{"compound": "LiHf2Rh4In", "space_group": "R-3m", "system": "neutral Rh vacancy (next to 4 Hf, 1 In, 3 Li and 6 Rh), 32-atom cell", "method": "DFT (PBEsol)", "average nearest-neighbor outward relaxation at the defect site [Å]": -0.013, "largest displacement magnitude among host-lattice atoms [Å]": 0.125}
{"compound": "HfZrSi2O8", "space_group": "I-4m2", "system": "neutral O vacancy (site 1 of 2), 36-atom cell", "method": "DFT (PBE)", "average nearest-neighbor outward relaxation at the defect site [Å]": -0.209, "largest displacement magnitude among host-lattice atoms [Å]": 0.216}
{"compound": "trigonal CdZn2S2Se", "space_group": "#156", "system": "point defect Va_S× (next to 1 Cd and 3 Zn), supercell size: 24 atoms", "method": "DFT (PBEsol)", "average nearest-neighbor outward relaxation at the defect site [Å]": -0.173, "largest displacement magnitude among host-lattice atoms [Å]": 1.042}
{"compound": "ferroelectric LiTaO3", "space_group": "#161", "system": "point defect Va_Ta×, supercell size: 40 atoms", "method": "DFT (PBE)", "average nearest-neighbor outward relaxation at the defect site [Å]": 0.268, "largest displacement magnitude among host-lattice atoms [Å]": 0.862}